When LaPdAlSi2 [I-4m2] is calculated with r2SCAN, the Al 3p PDOS per atom integrated over occupied states is 2.0, the mean energy of the filled aluminum 3p states measured from the Fermi level is -4.82 eV, the Si 3p PDOS per atom integrated over occupied states is 2.9 and the mean energy of the filled silicon 3p states measured from the Fermi level is -3.96 eV.
We ran r2SCAN+rVV10 on C6H5O7PSSn2 [P-1] and found that its C 2p PDOS per atom integrated over occupied states is 2.9, its band center ε_2p − E_VBM of occupied C states is -4.63 eV, its P 3p PDOS per atom integrated over occupied states is 1.3, its band center ε_3p − E_VBM of occupied P states is -6.05 eV, its O 2p PDOS per atom integrated over occupied states is 4.9 and its band center ε_2p − E_VBM of occupied O states is -3.71 eV.
When Pt3MnY2Ge4 [P-4m2] is calculated with r2SCAN, the Ge 4s PDOS per atom integrated over occupied states is 1.4, the mean energy of the filled germanium 4s states measured from the Fermi level is -9.29 eV, the Ge 4p PDOS per atom integrated over occupied states is 3.0 and the mean energy of the filled germanium 4p states measured from the Fermi level is -3.85 eV.
When Pd5Te [C2/m] is calculated with r2SCAN, the Pd 4d PDOS per atom integrated over occupied states is 9.3, the mean energy of the filled palladium 4d states measured from the Fermi level is -2.66 eV, the Te 5s PDOS per atom integrated over occupied states is 1.7, the mean energy of the filled tellurium 5s states measured from the Fermi level is -13.02 eV, the Te 5p PDOS per atom integrated over occupied states is 3.8 and the mean energy of the filled tellurium 5p states measured from the Fermi level is -5.64 eV.
We ran r2SCAN+rVV10 on SnY3Te2 [C2/c] and found that its Y 4d PDOS per atom integrated over occupied states is 2.1, its mean energy of the filled yttrium 4d states measured from the Fermi level is -3.09 eV, its Sn 5s PDOS per atom integrated over occupied states is 1.4, its mean energy of the filled tin 5s states measured from the Fermi level is -7.69 eV, its Sn 5p PDOS per atom integrated over occupied states is 3.3 and its mean energy of the filled tin 5p states measured from the Fermi level is -1.99 eV.
When HgCaTl2F6 [P-1] is calculated with r2SCAN, the Tl 6s PDOS per atom integrated over occupied states is 1.9, the band center ε_6s − E_VBM of occupied Tl states is -1.94 eV, the Tl 6p PDOS per atom integrated over occupied states is 0.4, the band center ε_6p − E_VBM of occupied Tl states is -2.61 eV, the Hg 5d PDOS per atom integrated over occupied states is 9.9 and the band center ε_5d − E_VBM of occupied Hg states is -3.86 eV.
When Sn2In7Ca2 [C2/m] is calculated with r2SCAN, the In 5s PDOS per atom integrated over occupied states is 1.3, the mean energy of the filled indium 5s states measured from the Fermi level is -5.02 eV, the In 5p PDOS per atom integrated over occupied states is 1.9, the mean energy of the filled indium 5p states measured from the Fermi level is -3.35 eV, the Sn 5s PDOS per atom integrated over occupied states is 1.6 and the mean energy of the filled tin 5s states measured from the Fermi level is -6.93 eV.
When GaPd3La2 [Fmmm] is calculated with r2SCAN, the Ga 4s PDOS per atom integrated over occupied states is 1.2, the mean energy of the filled gallium 4s states measured from the Fermi level is -6.56 eV, the Ga 4p PDOS per atom integrated over occupied states is 2.0 and the mean energy of the filled gallium 4p states measured from the Fermi level is -2.40 eV.
We ran r2SCAN+rVV10 on Cu2P8Se3I2 [Pbcm] and found that its Cu 3d PDOS per atom integrated over occupied states is 9.7, its band center ε_3d − E_VBM of occupied Cu states is -1.97 eV, its P 3p PDOS per atom integrated over occupied states is 3.3, its Se 4p PDOS per atom integrated over occupied states is 4.2, its I 5p PDOS per atom integrated over occupied states is 5.5 and its band center ε_5p − E_VBM of occupied I states is -1.89 eV.
When TiPTe [Immm] is calculated with r2SCAN, the Ti 3d PDOS per atom integrated over occupied states is 2.9, the mean energy of the filled titanium 3d states measured from the Fermi level is -2.28 eV, the P 3p PDOS per atom integrated over occupied states is 3.6, the mean energy of the filled phosphorus 3p states measured from the Fermi level is -3.66 eV, the Te 5s PDOS per atom integrated over occupied states is 1.8 and the mean energy of the filled tellurium 5s states measured from the Fermi level is -11.49 eV.
We ran r2SCAN+rVV10 on C10H20N2O6 [P21/c] and found that its N 2p PDOS per atom integrated over occupied states is 3.6 and its band center ε_2p − E_VBM of occupied N states is -6.97 eV.
We ran r2SCAN on LaCu3Ge [Cmcm] and found that its La 5d PDOS per atom integrated over occupied states is 2.3, its mean energy of the filled lanthanum 5d states measured from the Fermi level is -2.33 eV, its La 4f PDOS per atom integrated over occupied states is 0.2, its mean energy of the filled lanthanum 4f states measured from the Fermi level is -1.85 eV, its Cu 3d PDOS per atom integrated over occupied states is 9.7 and its mean energy of the filled copper 3d states measured from the Fermi level is -2.86 eV.
We ran r2SCAN+rVV10 on GaGeS3 [C2/m] and found that its Ga 4s PDOS per atom integrated over occupied states is 1.1, its band center ε_4s − E_VBM of occupied Ga states is -6.31 eV, its Ga 4p PDOS per atom integrated over occupied states is 1.8, its Ge 4s PDOS per atom integrated over occupied states is 1.2, its band center ε_4s − E_VBM of occupied Ge states is -10.34 eV and its Ge 4p PDOS per atom integrated over occupied states is 2.2.
We ran r2SCAN on orthorhombic RuSrO3 and found that its Ru 4d PDOS per atom integrated over occupied states is 5.9, its mean energy of the filled ruthenium 4d states measured from the Fermi level is -4.15 eV, its O 2p PDOS per atom integrated over occupied states is 5.0 and its mean energy of the filled oxygen 2p states measured from the Fermi level is -4.45 eV.
When Tl2Ca4O9C [Imm2] is calculated with r2SCAN, the Tl 6s PDOS per atom integrated over occupied states is 0.8, the band center ε_6s − E_VBM of occupied Tl states is -5.28 eV, the Tl 6p PDOS per atom integrated over occupied states is 0.8, the band center ε_6p − E_VBM of occupied Tl states is -3.00 eV, the C 2p PDOS per atom integrated over occupied states is 1.3 and the band center ε_2p − E_VBM of occupied C states is -6.88 eV.
When BiCuRuO5 [C2/c] is calculated with r2SCAN+U, the Bi 6s PDOS per atom integrated over occupied states is 1.8, the band center ε_6s − E_VBM of occupied Bi states is -9.25 eV, the Bi 6p PDOS per atom integrated over occupied states is 1.3, the band center ε_6p − E_VBM of occupied Bi states is -4.26 eV, the Cu 3d PDOS per atom integrated over occupied states is 9.5 and the band center ε_3d − E_VBM of occupied Cu states is -1.98 eV.